First-principles data

- Rh2AgZn3 (Cmmm): r²SCAN average Bader charge of Rh -0.55 e, average Bader charge of Ag -0.16 e, average Bader charge of Zn 0.42 e
- KEuFe4P4 (P4/mmm): r²SCAN average Bader charge of K 0.80 e, average Bader charge of Eu 1.43 e, average Bader charge of Fe 0.50 e, average Bader charge of P -1.06 e
- In2TeSe4 (I4/m): r2SCAN+rVV10 average Bader charge of In 1.14 e, average Bader charge of Te 0.43 e, average Bader charge of Se -0.68 e
- Mg(HF2)2 (Fddd): r²SCAN average Bader charge of Mg 1.82 e, average Bader charge of H 0.74 e, average Bader charge of F -0.83 e